Computed values

formula & symmetry & case & theory & remark & result \\
\hline
NaCl-type InTe & - & -3.6% biaxial (001) strain at constant perpendicular cell length & PBEsol & - & density of states within about 0.2 eV of the Fermi level 0.400 states/eV per atom; mean Fermi velocity 10.79 10⁵ m/s; energy relative to the unstrained cell 32.47 meV/atom; mean in-plane stress, positive in tension -5.523 GPa \\
KLaSn2O6 & Amm2 & +2% biaxial strain in the (010) plane & r2SCAN & doubtful & hole mass (harmonic mean over directions) 1.808 m_e \\
GeZr3O8 & No. 166 & - & SevenNet-0 (machine-learned potential) & - & formation energy -2.73 eV per atom \\
Mg3Li2Au & No. 164 & - & PBEsol & - & lattice constant a 4.645 Å; lattice constant c 5.734 Å; density 4.397 g/cm³; mean distance to the nearest neighbour 2.776 Å; shortest distance from Li to its first shell of neighbours 2.737 Å; longest distance from Li to its first shell of neighbours 3.422 Å \\